DFT results

According to DFT (r2SCAN), Ba2Ga2O5 [Imma, #74] has a median of the energy distribution of optical transitions of 9.017 eV.

At the hybrid DFT (HSE06) level, Cu2InBSe4 [Fmm2, #42] shows a median of the energy distribution of optical transitions of 5.068 eV.

At the HSE06+BSE level, NaGaTe2 [P-4m2, #115] shows a median of the energy distribution of optical transitions of 4.171 eV.

According to rev-vdW-DF2, MoO3-II [P21/m] (+4.5% shear strain between [100] and [010]) has a median of the energy distribution of optical transitions of 5.176 eV, an E_strain of 5.274 meV/atom and a shear component of the stress tensor of 2.932 GPa.

At the BEEF-vdW level, Ca2CdZnSe4 [Fmm2, #42] shows a median of the energy distribution of optical transitions of 4.977 eV.

According to mTASK, CdHfF6 [P4/mmm, #123] (P4/mmm order with 33% unlike pairs) has a median of the energy distribution of optical transitions of 14.99 eV.

At the DFT-PBEsol level, Fr3KBrCl3 [Amm2, #38] shows a median of the energy distribution of optical transitions of 9.604 eV.

According to hybrid DFT (HSE06), MgLi2SiS4 [I-42m] has a median of the energy distribution of optical transitions of 8.212 eV.

According to mBJ, Ag2HgGeTe4 [Pmn21] has a median of the energy distribution of optical transitions of 3.353 eV.

According to DFT (r2SCAN), 1T-tin diselenide [P-3m1, #164] has a median of the energy distribution of optical transitions of 4.358 eV.

According to r²SCAN+rVV10, SiC2N4 [Pn-3m, #224] (+1.2% biaxial strain in the (111) plane) has a median of the energy distribution of optical transitions of 6.782 eV, an E_strain of -0.613 meV/atom and an average in-plane stress (tensile positive) of -0.711 GPa.

At the HSE06+BSE level, PbS [Cmcm] (at 6 GPa) shows a median of the energy distribution of optical transitions of 3.172 eV.

According to DFT (LDA), NiAs-type barium oxide [P63/mmc, #194] (-1.6% biaxial strain in the (11-20) plane) has a median of the energy distribution of optical transitions of 7.212 eV, an E_strain of 4.452 meV/atom and an average in-plane stress (tensile positive) of -2.279 GPa.

According to LAK, Fr2TeCl6 [Fm-3m, #225] (+2.4% biaxial strain in the (110) plane) has a median of the energy distribution of optical transitions of 7.294 eV, an E_strain of 2.656 meV/atom and an average in-plane stress (tensile positive) of 0.626 GPa.

At the DFT (r2SCAN) level, LaBiIn2O6 [Pmn21, #31] (+1% biaxial strain in the (010) plane, other dimensions held) shows a median of the energy distribution of optical transitions of 7.069 eV.

According to r²SCAN+D3(BJ), antimony trifluoride [Ama2, #40] has a median of the energy distribution of optical transitions of 8.277 eV.

At the MS0 level, WSBr4 [P-1] shows a median of the energy distribution of optical transitions of 3.956 eV.

According to DFT (r2SCAN), RbMgBiCl6 [P312, #149] (at 4.5 GPa) has a median of the energy distribution of optical transitions of 9.228 eV.

According to DFT (r2SCAN), Ca3CdS4 [Pmmm, #47] has a median of the energy distribution of optical transitions of 6.396 eV.

At the MS2 level, Ca5Bi2O2 [P4/mmm, #123] (+3.6% biaxial strain in the (001) plane) shows a median of the energy distribution of optical transitions of 3.551 eV, an E_strain of 22.92 meV/atom and an average in-plane stress (tensile positive) of 3.899 GPa.

At the DFT-PBEsol level, strontium peroxide [Pnma, #62] shows a median of the energy distribution of optical transitions of 9.637 eV.

According to DFT (r2SCAN), MgLi2SiTe4 [I-42m, #121] has a median of the energy distribution of optical transitions of 5.415 eV.

According to DFT (r2SCAN), BaSc2Te4O12 [P-1, #2] (-1.2% uniaxial strain along [100]) has a median of the energy distribution of optical transitions of 7.774 eV, an E_strain of 0.635 meV/atom and a uniaxial stress σ (positive in tension) of -0.912 GPa.

According to DFT-PBEsol, InNbO4 [P2/c] (+1.5% uniaxial strain along [010], other dimensions held) has a median of the energy distribution of optical transitions of 6.458 eV, an E_strain of 1.706 meV/atom and a uniaxial stress σ (positive in tension) of 3.497 GPa.

According to DFT (r2SCAN), InAl5SbAs5 [P3m1, #156] has a median of the energy distribution of optical transitions of 4.498 eV.

At the TM level, SrPbMgH6 [P3m1, #156] (+2.4% shear strain between [0001] and [1-100]) shows a median of the energy distribution of optical transitions of 4.479 eV.

According to DFT-PBEsol, Mg4ZnHgAs4 [P3m1, #156] (-1.5% uniaxial strain along [0001]) has a median of the energy distribution of optical transitions of 2.868 eV, an E_strain of 1.338 meV/atom and a uniaxial stress σ (positive in tension) of -1.298 GPa.

At the hybrid DFT (HSE06) level, GeHfO3 [Pm-3m] (remark: doubtful: two programs disagree under PBEsol) shows a median of the energy distribution of optical transitions of 6.236 eV.

At the rev-vdW-DF2 level, germanium monosulfide [Amm2, #38] (on the lattice of SnS) shows a median of the energy distribution of optical transitions of 3.005 eV.

At the MS2 level, SrCuSeF [P4/nmm, #129] (-0.75% biaxial strain in the (001) plane) shows a median of the energy distribution of optical transitions of 5.812 eV.

According to MS-PBEl, AsP3 [R3m] (-2.25% biaxial strain in the (0001) plane) has a median of the energy distribution of optical transitions of 4.676 eV.

At the MGGAC level, selenium dioxide [P42/mbc, #135] shows a median of the energy distribution of optical transitions of 7.814 eV.